First-principles data

trigonal Ge$_2$As$_2$Te$_5$ (P$\bar{3}$m1, #164), +2% uniaxial strain along [11-20] by rev-vdW-DF2 -> average strain perpendicular to the loading direction -0.638 %
trigonal Ta$_2$TiCo$_9$ (P$\bar{3}$m1, #164), -1.2% uniaxial strain along [0001] by PBE -> average strain perpendicular to the loading direction 0.263 %
trigonal VSn$_2$S$_6$ (P$\bar{3}$m1, #164), +1.5% uniaxial strain along [0001] by rev-vdW-DF2 -> average strain perpendicular to the loading direction -0.140 %
Zr10CrSb5 (I422), +2% uniaxial strain along [110] by PBEsol -> average strain perpendicular to the loading direction -0.498 %
trigonal W$_2$TiReS$_8$ (P3m1, #156), -1% uniaxial strain along [11-20] by PBE+D3(BJ) -> average strain perpendicular to the loading direction 0.217 %
trigonal ordered Sn$_{0.0625}$Ge$_{0.5625}$Si$_{0.375}$ (P3m1, #156), -0.5% uniaxial strain along [0001] by PBE -> average strain perpendicular to the loading direction 0.075 %
trigonal Si$_8$Ge$_3$C$_3$Sn$_2$ (P3m1, #156), +1% uniaxial strain along [0001] by PBE -> average strain perpendicular to the loading direction -0.295 %
InVP₂Br₂ (No. 187), -2% [1-100] uniaxial strain by PBE+D3(BJ) -> average strain perpendicular to the loading direction 0.628 %
Cd4SSeTe2 (P3m1), -2% uniaxial strain along [0001] by PBEsol -> average strain perpendicular to the loading direction 0.652 %
rhombohedral VHfCN (R3m, #160), -1% uniaxial strain along [1-100] by PBEsol -> average strain perpendicular to the loading direction 0.244 %
BaCrSb2 (I4/mmm), -1.6% uniaxial strain along [001] by PBEsol -> average strain perpendicular to the loading direction 0.620 %
rhombohedral CsGa$_7$ (R$\bar{3}$m, #166), +2% uniaxial strain along [0001] by r2SCAN -> average strain perpendicular to the loading direction -0.248 %